* InGa$_{3}$Se$_{3}$S in P3m1, Sn$_{\mathrm{In}}$ center, 1 out of 4: DFT-LDA (remark: doubtful: it includes the strain energy of another functional's geometry) energy of substitution 1.22 eV
* marcasite-type FeSe2 in Pnnm, (010) surface, 11.6 Å film: GGA-PBE (remark: doubtful) mean nearest-neighbour distance 2.329 Å, film thickness t from the outermost nuclear positions 10.29 Å, minimum atomic pair distance r$_{min}$ 2.253 Å
* AgLi5AlSn in R3m, neutral Li vacancy (next to 3 Ag, 3 Al, 7 Li and 1 Sn), 32-atom cell, from the pure elements: GGA-PBEsol (remark: doubtful) ΔE$_{f}$ 1.13 eV
* orthorhombic tridymite (SiO$_{2}$) in C222$_{1}$, (110) face, thickness t = 13.2 Å: PBE+D3 electron affinity 4.64 eV; vs experiment: SiO2 (amorphous): electron affinity 0.9 eV (298 K)
* perovskite NaMgF$_{3}$ in Pnma, (001) face, thickness t = 5.3 Å: PBEsol+D3(BJ) electron affinity 2.03 eV
* tetragonal AgInS$_{2}$, (110) face, thickness t = 8.2 Å: GGA-PBEsol E$_{vac}$ − E$_{VBM}$ 5.83 eV
* NiAg$_{2}$Al$_{5}$ in Pmm2, (110) face, thickness t = 4.7 Å: EAM (force field) surface energy γ 1.04 J/m2
* GeSe$_{2}$ in Fdd2: GGA-PBE atomic volume 33.8 Å³/atom
* InYAl$_{2}$N$_{4}$ in P3m1: GGA-PBE atomic volume 13.8 Å³/atom
* In$_{2}$GaTe$_{3}$ in P$\bar{3}$m1, Sn$_{\mathrm{In}}$ center, 12.5% Sn-doped: GGA-PBE density of states within about 0.4 eV of the Fermi energy 0.452 states/eV per atom
* Cu$_{2}$TlSe$_{2}$ in I4/mmm, (100) face, thickness t = 3.8 Å: GGA-PBEsol surface energy γ 0.36 J/m2
* InAl3Ga2N6 in Cm: GGA-PBE avg. distance from Ga to its 4 NNs 1.983 Å, avg. distance from Al to its 4 NNs 1.924 Å
* InGa$_{2}$Sb$_{3}$ in I$\bar{4}$m2: DFT-LDA calculated energy gap 0.00 eV
* Cs$_{3}$RbWSeO$_{6}$ in P3: GGA-PBE harmonic mean of the directional hole effective masses 1.097 m_0
* Mo3Se2S4 in P1, sheet, 2 layers: SevenNet-l3i5+D3(BJ) (machine-learned potential) energy of cleavage 0.54 J/m2
* MoNbS2Se2 in P3m1, neutral Nb-on-Mo antisite, 24-atom cell: PBEsol+D3(BJ)-ATM+SOC (remark: doubtful) density of states within about 0.4 eV of the Fermi energy 0.507 states/eV per atom
* ordered W$_{0.5}$Mo$_{0.5}$B$_{2}$ in R3m, N$_{\mathrm{B}}$ center (site 2 of 4), 1 out of 16: DFT-LDA a 2.953 Å, lattice parameter c 21.10 Å, average distance from the impurity site to the 3 nearest atoms 1.664 Å, atomic volume change ΔΩ/Ω$_{0}$ -0.325 %
* cotunnite-type BaCl$_{2}$: HSE06@PBE calculated largest gap near E$_{F}$ 6.359 eV, calculated highest occupied to lowest unoccupied eigenvalue gap 6.359 eV
* ZnSiN$_{2}$ in P3m1, (11$\bar{2}$0) face, thickness t = 9.1 Å: PBE+D3 (remark: doubtful: it includes the strain energy of another functional's geometry) surface energy γ 1.30 J/m2
* SnGeSi in C2/m, (100) face, H-terminated 12.4 Å slab: GGA-PBEsol distance between the slab's top and bottom atomic planes, not counting H 10.23 Å, d$_{min}$ (non-H atoms only) 2.354 Å
* Lu$_{2}$Pd$_{2}$Pb in P4/mbm, (100) face, thickness t = 11.5 Å: r²SCAN density of states within about 0.2 eV of the Fermi energy 0.444 states/eV per atom
* Ga2Al3As4Sb in Cm, Zn substituting for Ga (next to 1 As and 3 Sb), 1 in 6: GGA-PBEsol a 7.016 Å, unit-cell edge length b 4.053 Å, lattice parameter c 16.90 Å, average distance from the impurity site to the 4 nearest atoms 2.515 Å, atomic volume change ΔΩ/Ω$_{0}$ -0.648 %
* W$_{3}$Mo$_{4}$ in R3m, Cr$_{\mathrm{W}}$ center (next to 4 Mo and 4 W), 1 out of 12: GGA-PBEsol a 4.427 Å, lattice parameter c 18.94 Å, average distance from the impurity site to the 8 nearest atoms 2.683 Å, atomic volume change ΔΩ/Ω$_{0}$ -0.924 %
* VSiC$_{2}$ in R3m, (11$\bar{2}$0) face, thickness t = 6.2 Å: DFT-LDA (remark: doubtful: it includes the strain energy of another functional's geometry) surface energy γ 2.57 J/m2
* fcc Sr, (001) face, thickness t = 9.0 Å: GGA-PBE surface energy γ 0.33 J/m2
* TiTaNbC$_{3}$ in P$\bar{3}$m1, Sc$_{\mathrm{Ta}}$ center (site 2 of 2), 16.7% Sc-doped: GGA-PBE density of states within about 0.4 eV of the Fermi energy 0.295 states/eV per atom
* Al$_{2}$GeSiO$_{7}$ in Cm, (010) face, thickness t = 3.9 Å: GGA-PBE (remark: doubtful: it includes the strain energy of another functional's geometry) surface energy γ 2.04 J/m2
* ordered W$_{0.5}$Mo$_{1.5}$N in Imm2: GGA-PBEsol density of states within about 0.2 eV of the Fermi energy 0.541 states/eV per atom
* Mo$_{6}$C$_{5}$ in C2/m: MACE-MPA-0 (machine-learned potential) lowest zone-centre optic mode frequency (negative when imaginary) 105.1 cm^-1
* rammelsbergite (NiAs$_{2}$) in Pnnm, Pd$_{\mathrm{Ni}}$ center, 1 out of 8: r²SCAN density of states within about 0.4 eV of the Fermi energy 0.336 states/eV per atom
* ordered In$_{0.5}$Ga$_{0.5}$N, film, in (11$\bar{2}$0) orientation,, thickness ≈ 8 Å, indices referred to the ordered cell: PBE0@PBE E$_{vac}$ − E$_{VBM}$ 6.50 eV
* MgZnSe2 in R3m, P substituting for Se (next to 3 Mg and 1 Zn), 25% P: GGA-PBEsol a 3.994 Å, lattice parameter c 20.60 Å, average distance from the impurity site to the 4 nearest atoms 2.501 Å, atomic volume change ΔΩ/Ω$_{0}$ -2.152 %